First-principles data

crystal & symmetry & method & modulus of rigidity [GPa] & elastic modulus (E) [GPa] \\
\hline
Ge$_{2}$Te$_{3}$ & #12 & DFT (r2SCAN) & 5 & 12 \\